Calculated properties

## Fr₂RbScI₆ [Fm3̄m]
r2SCAN+rVV10 results
average Fr Bader charge: 0.87 e
average Rb Bader charge: 0.79 e
average Sc Bader charge: 1.82 e
average I Bader charge: -0.73 e

## Na₂NiH₅ [P4/mmm]
r²SCAN results
reflectance at 450 nm: 33 %
reflectance at 550 nm: 34 %
reflectance at 633 nm: 36 %
reflectance at 650 nm: 36 %

## C10H12N8O4 [C2/c]
r2SCAN+rVV10 results
E_f: -0.33 eV atom⁻¹

## AgSO₄ [P1̄]
r²SCAN results
bulk modulus B: 31 GPa

## In12Sn3Sb [P4/mmm]
r²SCAN results
average In Bader charge: 0.08 e
average Sn Bader charge: -0.17 e
average Sb Bader charge: -0.48 e

## Mg₂Ge₂As₃P [C2]
r²SCAN results
splitting of the top two valence bands: 0.15 eV

## Ho₂ZrS₅ [Pnma]
r²SCAN results
remark: 4f levels left out
computed band gap: 1.56 eV

## Fr3Hg2F9 [P-3m1]
r²SCAN results
absolute local spin moment on Hg including SOC: 0.22 Bohr magnetons

## Pt₆GaSn [I4̄2m]
r²SCAN results
EFG tensor eigenvalue Vzz for Ga: -0.66 ×10²¹ V/m²
electric field gradient asymmetry η at the gallium nucleus: 0.00
modulus of the gallium nuclear quadrupole coupling e²Qq/h: 2.74 MHz
highest pure quadrupole resonance frequency of gallium: 1.37 MHz
EFG tensor eigenvalue Vzz for Sn: -0.97 ×10²¹ V/m²
electric field gradient asymmetry η at the tin nucleus: 0.00

## Sc3ZnAl2 [P4/mmm]
r²SCAN results
resistivity–mean free path product along the worst axis: 27.9 ×10⁻¹⁶ Ω m²

## YSc₂HfAs₄ [P2/m]
r²SCAN results
Sc–As nearest-neighbor distance: 2.71 Å
Hf–As nearest-neighbor distance: 2.75 Å
Y–As nearest-neighbor distance: 2.82 Å

## Ba₅As₂O₂ [Ima2]
r2SCAN + spin-orbit coupling results
valence-band spin-splitting energy: 83 meV
spin-splitting parameter α of the valence band: 0.93 eV Å
conduction band spin-splitting energy: 0.00 meV
conduction-band spin-splitting coefficient α: 0.08 eV Å